First-principles data

According to r²SCAN+rVV10, monoclinic Na₃ScBr₆ [#5] has a self-trapping energy EST of a hole of 0.70 eV and a hole polaron level above the VBM of 2.12 eV.
At the r²SCAN+rVV10 level, orthorhombic scandium oxyfluoride [#61] shows a crystallographic density Dx of 3.90 g/cm³ and a cohesive energy (E_coh) of 6.78 eV per atom.